Calculated properties

crystal & space group & method & remark & result \\
\hline
BaAgSbSe3 & P21/m & MACE-MPA-0 (machine-learned potential) & - & shear modulus (Hill average) 15.16 GPa; Young's modulus (Hill average) 39.02 GPa; Poisson's ratio (Hill average) 0.287; longitudinal speed of sound in a polycrystal 2.986 km/s; transverse speed of sound in a polycrystal 1.632 km/s; elastic Debye temperature 175.7 K \\
GaInPbO4 & Imma & HSE & doubtful: the cell and its end members may not have kept one structure & energy of mixing from PbIn2O4 and PbGa2O4 in the Fd-3m structure -20.84 meV/atom \\